| formula | symmetry | system | functional | electronic DOS in a window of about ±0.2 eV centered on the Fermi energy [states/eV per atom] |
|---|---|---|---|---|
| V2Ru | - | (0001) film, about 13 Å thick ({111} on the underlying cubic axes), with Ta for the outermost V | HSE | 0.518 |
| BaIr2B2 | I4/mmm | (101) surface, 3.7 Å film | GGA-PBEsol | 0.503 |